DFT results

[an optimally tuned hybrid (PBE-based)] tetragonal Ag2BeSiTe4 in I-4: tuned short-range exact-exchange mixing parameter = 32.1 %, Wannier function spread (tuning orbital) = 3.19 Å²
[r²SCAN] orthorhombic La2CdGe3 in Fmmm: E_form = -0.68 eV atom⁻¹
[r²SCAN] hexagonal SrZnOTe in P63mc: E_form = -1.83 eV atom⁻¹
[r²SCAN+rVV10] monoclinic Cu2HgSiTe2Se2 in C2, temperature: 500: phonon thermal conductivity along the c axis at 500 K from r2SCAN Boltzmann transport calculations = 0.95 W m⁻¹ K⁻¹
[r²SCAN] monoclinic Mn5C2 in C2/c, no spin: E_form = 0.25 eV atom⁻¹
[r²SCAN] orthorhombic YOsSi in Pnma: total magnetic moment per atom = 0.00 Bohr magnetons per atom
[Boltzmann equation in r²SCAN] monoclinic Ba2NbN3 in C2/c: relative coherence contribution to the lattice thermal conductivity at 300 K (BTE, r2SCAN) = 16.95 %, r2SCAN Boltzmann-transport lattice thermal conductivity anisotropy (highest/lowest direction) at 300 K = 1.37, lattice contribution to the thermal conductivity along the least conducting axis at 300 K, calculated by solving the BTE with the r²SCAN functional = 1.66 W m⁻¹ K⁻¹, r2SCAN Boltzmann-equation mean phonon linewidth relative to frequency at 300 K = 2.86 %, directionally averaged lattice contribution to the thermal conductivity at 300 K (DFT, r2SCAN) = 1.87 W m⁻¹ K⁻¹
[Meep, on r²SCAN+U with the gap of HSE06] BaV3O8 in P21/m: wire-grid polarizer extinction ratio at 365 nm = 3.5 dB, transmittance of the wire-grid polariser at a wavelength of 365 nm = 88 %
[Boltzmann equation in r²SCAN+rVV10] orthorhombic CdInSbTe in Pmn21, temperature: 300: mean κ_lat at T = 300 K obtained by solving the phonon Boltzmann equation with r2SCAN force constants = 4.78 W m⁻¹ K⁻¹, smallest principal value of the lattice thermal conductivity tensor at 300 K from r²SCAN with van der Waals interactions = 4.19 W m⁻¹ K⁻¹, maximum-to-minimum directional phonon thermal conductivity ratio at 300 K from vdW-corrected r²SCAN = 1.27, mean phonon Γ/ω (r2SCAN+vdW, 300 K) = 2.0 %, relative coherence contribution to the lattice thermal conductivity at 300 K (BTE, r2SCAN) = 1.68 %
[r²SCAN+rVV10, for the best-conducting or the mean polarisation] TbAl2Ge2 in P-3m1: photon energy at which the interband ε_2 reaches 1 for the best-conducting or the mean polarization = 0.33 eV
[r²SCAN+U] tetragonal Sr2MnO4 in I4/mmm: elastic shear modulus = 85 GPa, Young's modulus E = 212 GPa
[r²SCAN] hexagonal Zr9Re4P in P63/mmc: imaginary part of the interband dielectric function averaged over 800–2500 nm = 41.3, spectrally averaged (700–1350 nm) volume-normalised absorption of a small nanosphere in water = 4.5 μm² per μm³, spectrally averaged (400–700 nm) volume-normalised absorption of a small nanosphere in water = 11.2 μm² per μm³
[r²SCAN] tetragonal PrSi2 (praseodymium disilicide) in I41/amd: volume per atom = 21.2 Å³/atom
[Boltzmann equation in r²SCAN] orthorhombic ZnAlAsSe in Pmn21, temperature: 300: mean κ_lat at T = 300 K obtained by solving the phonon Boltzmann equation with r2SCAN force constants = 15.12 W m⁻¹ K⁻¹, lattice contribution to the thermal conductivity along the least conducting axis at 300 K, calculated by solving the BTE with the r²SCAN functional = 14.39 W m⁻¹ K⁻¹, r2SCAN Boltzmann-transport lattice thermal conductivity anisotropy (highest/lowest direction) at 300 K = 1.12, r2SCAN Boltzmann-equation mean phonon linewidth relative to frequency at 300 K = 0.76 %, relative coherence contribution to the lattice thermal conductivity at 300 K (BTE, r2SCAN) = 0.50 %
[at 0 K, r²SCAN] orthorhombic In3PS3 in Pmn21: largest clamped electro-optic coefficient = 7.00 pm/V, maximum clamped electro-optic figure of merit n³r = 108.6 pm/V, maximum clamped n³r/ε (ε along the applied field) = 7.57 pm/V
[perturbation theory (r²SCAN)] HgCd2S3 in Cmc21, temperature: 300, bands: hse06, carriers: holes, doping: 19: high-frequency dielectric constant used as input to AMSET = 6.3
[r²SCAN, for the best-conducting or the mean polarisation] B20 manganese monosilicide (remark: above a zero of ε1 at 0.35 eV that is too damped to count): energy of the first plasmon for the polarisation of highest conductivity or averaged over polarisations = 21.33 eV
[r²SCAN] monoclinic Ba3Al2P4 in C2/c: volume per atom = 28.0 Å³/atom
[r²SCAN] tetragonal Ti3P(111) surface in P42/n: E_vac − E_F = 3.76 eV
[Boltzmann equation in the hybrid HSE06] TmCuTe2 in P3m1: relative coherence contribution to the lattice thermal conductivity at 300 K (BTE, HSE06) = 3.00 %, ratio of κ_L along the most conductive direction to that along the least conductive at 300 K (Boltzmann transport, HSE06) = 1.26, lowest directional lattice thermal conductivity at 300 K from the Boltzmann transport equation with HSE06 = 2.33 W m⁻¹ K⁻¹, mean ratio of phonon linewidth to phonon frequency at 300 K from the Boltzmann equation with HSE06 force constants = 2.80 %, average lattice thermal conductivity at 300 K from the Boltzmann transport equation (HSE06) = 2.73 W m⁻¹ K⁻¹, isotropically averaged κ_ph for 20 nm grains at 300 K at the HSE06 level = 0.970 W m⁻¹ K⁻¹
[r²SCAN+rVV10, with independent particles] orthorhombic Cs2Ag2F5 in Imma: extinction coefficient k of the film at 193 nm = 0.29, film refractive index at 193 nm = 1.66
[Boltzmann equation in r²SCAN, with Rh's mass set to 58.9] rhombohedral PdRhO2 in R-3m, temperature: 300, mass of: Rh, mass: 58.9: average phonon linewidth-to-frequency ratio at 300 K from the r2SCAN Boltzmann transport equation with the mass of one element modified = 0.48 %, coherence fraction κ_C/(κ_P + κ_C) at 300 K from r2SCAN BTE calculations with one element's mass modified = 0.09 %, relative weight of four-phonon processes in the scattering of heat-conducting phonons at 300 K after changing the mass of one atomic species (r2SCAN Boltzmann transport) = 12.1 %, phonon MFP at 50% κ_L accumulation at 300 K from the r2SCAN BTE with the atomic mass of one element modified = 129.4 nm
[r²SCAN+rVV10] orthorhombic TbNiIn2(112) surface in Cmcm, no spin: γ_surf = 1.34 J/m²
[HSE] HoY7O12 in I212121: highest principal lattice thermal conductivity at 300 K from the Peierls–Boltzmann equation with the HSE06 hybrid functional = 10.42 W m⁻¹ K⁻¹